Calculated properties

r2SCAN+DMFT at 600 K with a fixed double counting, paramagnetic predicts that CoLi2H2 (I4/mmm) (double counting: fixed, bands: r2scan, kelvin: 600) has a paramagnetic DMFT band gap of 0.0 eV, a maximum persistent local magnetic moment along one axis in the paramagnetic state (DMFT) of 0.67 μ_B and a maximum root-mean-square z component of the instantaneous local moment in DMFT of 1.40 μ_B.